crystal, functional, trap depth of the first electron [eV], optical depth of the first trapped electron [eV], binding energy (BE) [eV]
Si–VO pair (threefold O site) in polar-phase HfO2 for Δμ(O) = −4.5 eV, "VASP (PBEsol, Makov-Payne)", 1.32, 2.65, 1.06